Simulation summary

Within r2SCAN+rVV10 with HSE06 band edges, a substitutional Mg impurity at the In site (Mg_{In}) in In3AlSb4 in I-42m (2a (0, 0, 0), allowed μ_i giving the lowest defect ΔH_f) is found to have a defect formation energy with E_F halfway between the VBM and CBM of 0.24 eV.